DFT results

DFT (PBEsol) run on Ti3MnRh2 (P4/mmm), neutral Mn vacancy, 24-atom cell finished: average DOS within approximately ±0.4 eV of the Fermi level = 0.789 states/eV per atom
DFT (r2SCAN) run on Zr3Ni2PdAl3 (P-62m) finished: average DOS within approximately ±0.4 eV of the Fermi level = 0.497 states/eV per atom
PET-OMat-S (machine-learned potential) run on NaLaTl2I6 (R3) finished: bulk modulus B0 = 11 GPa
DFT (PBEsol) run on Sr3La3Si4 (C2) finished: average DOS within approximately ±0.4 eV of the Fermi level = 0.698 states/eV per atom